Simulation summary

HSE06//r2SCAN+rVV10 predicts that the removal of one surface atom as MgBr2(g) on hydroxylated MgO(111), with 13.1 bridging OH per nm², after replacing 3.3 OH per nm² by Br (0.92 nm² cell) (remark: not checked against measurements; an upper bound) has a ΔE_rem (minimum over sites found, any ligands supplied by the surface) of 4.45 eV.